Simulation summary

With HSE06 hybrid DFT, we obtain for N on O's site next to a vacancy of O in rutile GeO2 (P42/mnm) a metastable (3+/2+) charge transition level above the VBM of 0.03 eV, a metastable (3+/2+) charge transition level below the CBM of 3.71 eV, a metastable (+/0) charge transition level above the VBM of 3.49 eV, a metastable (+/0) charge transition level below the CBM of 0.25 eV, a metastable (0/-) charge transition level above the VBM of 2.80 eV and a metastable (0/-) charge transition level below the CBM of 0.93 eV.
With r2SCAN meta-GGA, we obtain for interstitial H next to interstitial N in monoclinic HfO2 (P21/c) (remark: H_i–N_i(-2) can rearrange into a lower defect; the host may rearrange around H_i–N_i(-2); the host may rearrange around H_i–N_i(-4); H_i–N_i(-4) may not be converged; H_i–N_i can rearrange into a lower defect) a (2-/4-) charge transition level above the VBM of 4.33 eV.
Calculations on an O self-interstitial in B4O11Sc2Sr2 (P-1, triclinic) (in the growth regime where the defect forms most readily) with r²SCAN with HSE06 band edges (remark: further charges may be stable) yield a formation energy for EF in the middle of the band gap of 0.63 eV.
With r2SCAN meta-GGA, we obtain for the (001) surface of gamma-CuMoO4 (P-1) (ending in O over O, Cu, O, O, Mo, Cu, O, O, Mo, 2 O, O and O) an unoccupied surface-state position below the conduction band edge of 0.34 eV and a mean of the two principal surface stresses (tension positive) of -0.5 N/m.
With RPA+ on HSE06's orbitals, we obtain for interstitial Mn (Mn(i)) diffusion in Si (singly positive, unpaired electrons: 4) a barrier to long-range migration in 3D of 0.67 eV.
Calculations on F incorporated on the O sublattice in pectolite (Ca2HNaO9Si3) (Wyckoff site 2i, x = 0.37, y = 0.71, z = 0.35) with HSE06 hybrid DFT yield a (+/-) charge transition level above the VBM of 5.35 eV and a (+/-) charge transition level below the CBM of 1.41 eV.
Calculations on F on O's site in Ca2TiO4 (Pnma) (site 8d at 0.16 0.54 0.28, in the growth that favours it most) with r²SCAN with HSE06 band edges yield a formation energy for EF in the middle of the band gap of -0.26 eV.
Calculations on an O self-interstitial in GeO6Te2 (P2_1/c, monoclinic) (in the growth regime where the defect forms most readily) with r²SCAN with HSE06 band edges (remark: further charges may be stable) yield a formation energy for EF in the middle of the band gap of 2.35 eV.
Calculations on a dilute Ga impurity in C54 Si2Ti with r2SCAN meta-GGA (remark: it replaces Si) yield a dissolution enthalpy under solute-saturated conditions of 0.49 eV and a solute misfit volume of 3.5 Å³ per solute atom.
With r²SCAN with HSE06 band edges, we obtain for a Se vacancy in Cu2HgSSe3Si (Cm, monoclinic) (2a site at x = 0.64, y = 0, z = 0.21, growth conditions giving the lowest defect formation energy) a formation energy for EF in the middle of the band gap of 1.38 eV.
With r2SCAN meta-GGA, we obtain for the (110) face of cubic Laves phase Rh2Sr (terminated by half a layer of Rh over SrRh) an electron work function of 3.4 eV.
With r2SCAN meta-GGA, we obtain for the (11-21) face of Au2Ga3Mg3Pd (P-62m, hexagonal) (terminated by half a layer of Pd over Ga) an electron work function of 4.0 eV.
With r²SCAN+rVV10, we obtain for the (010) face of Cl5NSi2 (P2_1/c, monoclinic) (terminated by Cl over Cl and Cl, from the bulk band edges) an EA of 1.9 eV.
Calculations on BiLaOS2 (P4/nmm, tetragonal) with r²SCAN+rVV10 yield an energy of exfoliation of 35.6 meV/Å^2, an energy of exfoliation of 58 meV per atom, a monolayer ionization energy of 5.31 eV and a single-layer electron affinity of 4.17 eV.
With r²SCAN+rVV10, we obtain for As3Ge (R-3m, rhombohedral) an energy of exfoliation of 53.2 meV/Å^2, an energy of exfoliation of 321 meV per atom, a single-layer electronic density of states at the Fermi energy of 0.58 per eV per atom, a monolayer WF of 4.84 eV and a geometric thickness of one layer (without vdW radii) of 1.42 Å.
With HSE06 hybrid DFT, we obtain for the (20-1) surface of CuBSeS (Cc) (ending in Se over B, from the bulk band edges) an ionization energy of 5.5 eV.